Formula  Symmetry  Case  Functional  Remark  Result
ordered W0.4Mo0.6S2  Cm  -  vdW-DF-cx  -  direction-averaged hole mass mh (harmonic mean) 0.688 m_0
Al11RuY  P-1  neutral vacancy on the Al sublattice (next to 12 Al, 1 Ru and 1 Y), 26-atom cell  r²SCAN  -  electronic DOS in a window of about ±0.4 eV centered on the Fermi energy 0.368 states/eV per atom
FrK2As  Fm-3m  (110) surface, 5.9 Å film  r²SCAN+D4  -  calculated direct gap Eg,dir 0.159 eV
Ni2SeTe2  P-1  -  PBEsol  -  V/N 19.6 Å³/atom
S2Sc3Si  Immm  neutral H interstitial, 30-atom cell  PBEsol  -  electronic DOS in a window of about ±0.4 eV centered on the Fermi energy 0.332 states/eV per atom
Cu2Ni5Ti  I4/mmm  (100) facet, 9.0 Å film  r²SCAN  -  mean distance to the closest neighbouring atom 2.443 Å; separation of the film's two opposite outermost atomic planes 7.193 Å; shortest interatomic distance d_min 2.398 Å
Sn3S4Se2  R3  sheet, 1 layer  r²SCAN+D3(BJ)  -  direction-averaged hole mass mh (harmonic mean) 0.550 m_0
Fe6NiPdPt2  P4mm  substitutional Ru on the Fe site (site 1 of 6), 8.33% Ru  SOGGA  doubtful  electronic DOS in a window of about ±0.4 eV centered on the Fermi energy 0.975 states/eV per atom; spin polarisation of the electronic states near the Fermi level -19.11 %; cell spin magnetic moment 25.53 Bohr magnetons; largest atomic spin magnetic moment 2.824 Bohr magnetons
CrF6Na  R-3  substitutional vanadium on the Cr site, 1 in 4  PBEsol  -  electronic DOS in a window of about ±0.4 eV centered on the Fermi energy 0.393 states/eV per atom; spin polarisation of the electronic states near the Fermi level 99.48 %; cell spin magnetic moment 3 Bohr magnetons; largest atomic spin magnetic moment 0.867 Bohr magnetons
ordered Sn0.0625Ge0.125Si0.8125  Cm  neutral Si-on-Ge antisite defect (next to 1 Ge, 2 Si and 1 Sn), 32-atom cell, from the pure elements  N12  doubtful: it includes the strain energy of another functional's geometry  E_f 0.02 eV
GeHf2NiSi  C2/m  -  BEEF-vdW  doubtful: it includes the strain energy of another functional's geometry  formation energy per atom -0.75 eV atom⁻¹
Hf2NbSb  P4/mmm  -  LDA  -  electronic DOS in a window of about ±0.4 eV centered on the Fermi energy 0.701 states/eV per atom
BaZnOS (barium zinc oxysulfide)  Pca21  (110) facet, 10.2 Å film  r²SCAN+D4+SOC  -  electron affinity (EA) 1.90 eV
HKRb2Te  P4/mmm  substitutional Bi on the Te site, 1 in 8  HSE06  doubtful  largest atomic spin magnetic moment 0.692 Bohr magnetons
Ag4O4STe  P213  substitutional Mn on the Ag site (6-fold site), 1 in 16  PBEsol  doubtful: the moment doesn't fit the electron count, so bands are partly filled on this k-mesh  calculated widest DOS gap near the Fermi level EF 0.518 eV; calculated energy gap between occupied and unoccupied states 0.000 eV
Ti2Co3Al2  R3m  -  PET-OMat-S (machine-learned potential)  -  shear modulus (VRH average) 26.02 GPa; E_Hill 73.05 GPa; c11 190.3 GPa; c12 75.36 GPa; c13 94.17 GPa; c33 247.2 GPa